{"formula": "Al2 Mn1 Th1", "sg": "#63", "xc": "r²SCAN", "mass density [g cm⁻³]": 6.64, "energy above the convex hull of competing phases [meV atom⁻¹]": 46, "cohesive energy E_c [eV per atom]": 4.45, "DOS at the Fermi level [per eV per atom]": 0.27}
{"formula": "HgCdSe2", "sg": "C2/c", "xc": "r2SCAN+rVV10", "mass density [g cm⁻³]": 7.51, "energy above the convex hull of competing phases [meV atom⁻¹]": 23, "cohesive energy E_c [eV per atom]": 2.34}
{"formula": "Mg1 Ni1 O2", "sg": "#123", "xc": "HSE06+D3", "net magnetic moment μ [μB per atom]": 0.00}
{"formula": "F7 K1 Sc2", "sg": "#65", "xc": "r²SCAN", "atomic volume [A^3/atom]": 12.8}